Calculations on Co₃NiSi₈ in No. 65 (+0.5% equibiaxial strain in (001)) with GFN1-xTB (tight binding) yield an E_strained − E_unstrained of 0.311 meV/atom and a mean in-plane stress σ_∥ (positive = tensile) of 0.789 GPa.

Calculations on MgSn7O8 in R3m with PBE (remark: doubtful: the gap is so narrow that the bands may be inverted) yield an orientationally averaged effective hole mass (harmonic average) of 4.264 m_e.

With MACE-MPA-0 (machine-learned potential), we obtain for BaO₆PbTi₂ in No. 107 (remark: doubtful: it relaxed to a cell whose proportions differ from the given one's by over 8%) an atomic volume of 13.8 Å³/atom.

With PBE, we obtain for FeNi₅ in No. 164 a ΔH_f of -0.01 eV/atom.

Calculations on AgF in Pm-3m (-1% biaxial strain in the (001) plane) with PBEsol yield an E_strained − E_unstrained of 1.056 meV/atom and a mean in-plane stress σ_∥ (positive = tensile) of -1.072 GPa.

With PBE+D3(BJ), we obtain for O₂PbSSn in No. 107 a ΔH_f of -0.87 eV/atom.

With GFN1-xTB (tight binding), we obtain for PbSi7C8 in P3m1 a calculated bandgap of 1.65 eV.

Calculations on BiGaO₃ in No. 74 with PBEsol yield a volumetric mass density of 9.308 g cm⁻³, a mean NN distance of 2.069 Å, a unit-cell parameter a of 5.442 Å, a cell parameter along the b axis of 7.744 Å, a c-axis length of 5.532 Å and a closest interatomic contact involving bismuth of 2.397 Å.

Calculations on ordered BaZr₀.₅Ti₀.₅O₃ in No. 25 (+3% equibiaxial strain in (001)) with WC yield an atomic volume of 14.4 Å³/atom.

Calculations on RbKRe4As4 in C2/m (+0.5% biaxial strain in the (010) plane) with LDA yield an atomic volume of 21.4 Å³/atom.

Calculations on a freestanding sheet of S₄SnTi (uniaxial Δa/a_0 = +3% at fixed transverse dimensions, with a the shortest lattice vector) with PBEsol yield an ionization potential of 6.54 eV.

With PBE, we obtain for ordered ZnSe₀.₂₅Te₀.₇₅ in No. 156 a C13 of 24.46 GPa, a C33 of 92.50 GPa, a C44 of 18.93 GPa, a Poisson's ratio (Voigt–Reuss–Hill average) of 0.288, a longitudinal wave speed c_L in a polycrystal of 3.771 km/s and a S-wave velocity of the polycrystalline material of 2.056 km/s.